Task: estimate the PBE0-D3(BJ)/SMD//B3LYP-D4 result for the H₃O⁺-assisted cleavage of the Si–N bond of Si(NH₂)₂F-NH₂ (a Si3N4 model cluster) by HF in water (associative reaction path, 1 M etchant as a preformed complex, 3 added explicit waters) (remark: this method missed its lab check).
Answer: ΔG_IM4 relative to the sum of the isolated reactants (adduct, T = 25 °C) -106.8 kJ/mol, ΔG(TS3, 3 H transfers) vs. separated reactants at 25 °C -101.1 kJ/mol, relative free energy ΔG of the adduct IM5 at 25 °C (separated reactants taken as zero) -172.9 kJ/mol, ΔG‡ of TS4 (Si–N bond scission) measured from the separated reactants at 25 °C -115.9 kJ/mol and Gibbs free energy change from the separated reactants to the product complex at 25 °C -183.3 kJ/mol